Calculated properties

## Nb3As2P (Imm2)
MACE-MPA-0 (machine-learned potential) results
remark: without LO-TO splitting
highest phonon wavenumber at q = 0 (without LO–TO splitting): 291 1/cm

## L12 TaIr3 (Pm-3m), Rh substituting for Ir, 1 in 24
DFT (r2SCAN) results
average DOS within approximately ±0.4 eV of the Fermi level: 0.358 states/eV per atom

## NiAuSn4 (P4/mmm)
PET-OMat-S (machine-learned potential) results
mean atomic volume: 23 Å³/atom

## NiPt (P3m1), (11-20) surface, 5.3 Å film
DFT (LDA) results
computed bandgap: 0.0 eV
lab value: bulk Pt0.5Ni0.5 (alloy, disordered fcc, Fm-3m): band gap = 0 eV (a metal, no gap)

## TiCl2 (R3m), atomically thin sheet, 4 layers
DFT (LDA) results
hole effective mass m_h* harmonically averaged over directions: 0.616 m_e

## Ag2ZnAlTe4 (I-4), Ge substituting for Al, 1 in 4
WC results
average DOS within approximately ±0.4 eV of the Fermi level: 0.473 states/eV per atom

## Pt2IrS6 (C2/m)
r2SCAN+D3(BJ) results
mean interlayer spacing ⟨d⟩: 5.310 Å

## Mn2GdSi2 (I4/mmm), (100) slab, 5.8 Å film
hybrid DFT (HSE06) results
remark: doubtful
work function Φ: 4.0 eV